DFT results

| formula | system | theory | Bader charge of the Ge atom (defect charge 0) [e] | Bader charge of the Ge atom (defect charge -1) [e] |
|---|---|---|---|---|
| InAs | Ge_As defect | r2SCAN+rVV10 | -0.52 | -0.57 |